DFT results

With r2SCAN with HSE06 band edges, we obtain for phosphorus incorporated on the sulfur sublattice (P_{S}) in KTaS5 [P21/c] (Wyckoff 4e, x = 0.45, y = 0.08, z = 0.05) a ZPL (e⁻ capture at q = 0) of 1.42 eV, a Franck-Condon shift d_FC for capture of an electron by a center of charge 0 of 0.69 eV, a mean energy of the phonons coupled to electron capture by a center of charge 0 of 22 meV, a Huang–Rhys factor S (lower bound, electron capture, q = 0) of 31.9, a classical electron capture barrier for charge state 0 of 0.19 eV and an E_em (radiative e⁻ capture, initial charge 0) of 0.73 eV.
With r2SCAN with HSE06 band edges, we obtain for V on Ge's site in KGeO(PO4) [Pna21] (site 4a at 0.13 0.5 0.56) (remark: further charges may be stable) a ZPL (e⁻ capture at q = +1) of 3.30 eV, a Franck-Condon shift d_FC for capture of an electron by a center of charge +1 of 0.97 eV, a mean energy of the phonons coupled to electron capture by a center of charge +1 of 98 meV, a Huang–Rhys factor S (lower bound, electron capture, q = +1) of 9.9, a classical electron capture barrier for charge state +1 of 1.40 eV and an E_em (radiative e⁻ capture, initial charge +1) of 2.33 eV.